Crystal	Case	Method	Remark	Impurity–vacancy binding energy with a neighboring V_Nb (positive values mean attraction) [eV]	Jump barrier into an adjacent niobium vacancy [eV]	Excess activation energy of vacancy-mediated hopping over Nb's own (hop barrier difference less vacancy binding) [eV]
Hf on Nb's site in amorphous NbN	mean over sites	r²SCAN	not checked against measurements; a learned potential made the glass; sites were chosen for an easy hop of the host's atom	0.07	1.15	-0.34